Within r²SCAN+rVV10, La2Ni2I [C2/m] is found to have a cell volume per atom of 25.9 A^3/atom.
B20 manganese monogermanide(110) surface was studied in RPBE, where its ΔE_H (RPBE) equals -0.12 eV, its ΔE_OH* (RPBE) equals -0.09 eV and its RPBE-calculated ΔE_ads(H) − ΔE_ads(OH) equals -0.02 eV.